First-principles data

r2SCAN+D3(BJ) run on LiI in P63mc finished: bulk modulus = 17 GPa; vs measured: LiI (NaCl structure, Fm-3m): bulk modulus 19.16 GPa (298 K, from single-crystal elastic constants)
DFT (r2SCAN) run on ordered InGa0.5Al0.5S3 in P-6m2 finished: bulk modulus = 85 GPa
PET-OMAD-S (machine-learned potential) run on cubic double perovskite Ba2YNbO6 finished: bulk modulus = 140 GPa
DFT (PBEsol) run on Fe in Fm-3m finished: bulk modulus = 300 GPa; vs measured: Fe (bcc, Im-3m): bulk modulus 173 GPa
MACE-MPA-0 (machine-learned potential) run on Al3NP2 in C222 finished: bulk modulus = 106 GPa
DFT (PBEsol) run on Li3Zn in Fm-3m (remark: doubtful) finished: bulk modulus = 28 GPa
PET-MAD-S 1.6 (machine-learned potential) run on LiGaS2 in P3m1 finished: bulk modulus = 43 GPa
MACE-MPA-0 (machine-learned potential) run on Mg4As2Se in P4/mmm finished: bulk modulus = 50 GPa